First-principles data

## Ag$_{2}$GeS$_{2}$Te (space group Imm2)
HSE06 results
cell length a: 4.136 angstrom
unit cell dimension b: 12.06 angstrom
c-axis lattice parameter: 6.147 angstrom
calculated density: 5.198 g/cm^3
average distance from each atom to its closest neighbor: 2.391 angstrom
shortest nearest-neighbor distance: 2.194 angstrom

## CuNb$_{2}$, (101) thin film, thickness ~8 Å, Li replacing the outermost Cu atoms
PBEsol results
average distance from each atom to its closest neighbor: 2.594 angstrom
vertical distance between the top and bottom atoms: 7.644 angstrom
substituent–host nearest-neighbor distance in the film: 2.699 angstrom